Simulation summary

compound	case	functional	remark	harmonic wavenumber [cm-1]
α-cristobalite SiO2(101) with 4.9 single silanols per nm²	band of the skeletal bend at C bonded to O and Ru (mixed with the skeletal bend at Ru bonded to seven C and O; antisymmetric Ru-C stretch of C bonded to O and Ru; the 2nd highest in wavenumber of 3 such; one mode per cell) at the reacting site before the step O-Ru(C5H5)(CO)2* + H2O → O-Ru(OH)(CO)2* + CpH (earlier: RuCpEt(CO)2 binds at O-H and loses Et as C2H6), 1.6 nm² cell	rev-vdW-DF2	such values missed their lab check in r2SCAN+rVV10	515